(111) slab in vacuum with 5 cation layers cut from bulk rhombohedral HfO2 (space group R3), indexed on a 5.1 × 5.1 × 5.1 Å cell, with 1 × (OH⁻ added on the positive face and H⁺ added on the negative face) per 44 Å² cell, faces named by its polarization as cut by one-shot HSE06 on r2SCAN+rVV10 orbitals and geometries (remark: not checked against measurements) => energy of the parent bulk crystal relative to the bulk monoclinic (P21/c) phase 211.0 meV per cation
a free-standing (001) film of 4 cation layers cut from polar orthorhombic (Pca21) Hf0.5Zr0.5O2, polar axis c, Hf and Zr in alternate planes, 1×2 cell, with 1 × (O²⁻ added on the positive face and O²⁻ taken off on the negative face) per 53 Å² cell by HSE06 on r2SCAN+rVV10 geometries (remark: not checked against measurements) => energy of the parent bulk crystal relative to the bulk monoclinic (P21/c) phase 67.1 meV per cation
Pca2_1 ZrO2 (101) slab in vacuum (8 cation layers), polar axis [001], substitutions of 2 Cl for one O, 1 per side per 37 Å², surfaces named by the polarization before relaxation by r2SCAN on r2SCAN+rVV10 geometries (remark: not checked against measurements) => energy of the parent bulk crystal relative to the bulk monoclinic (P21/c) phase 50.0 meV per cation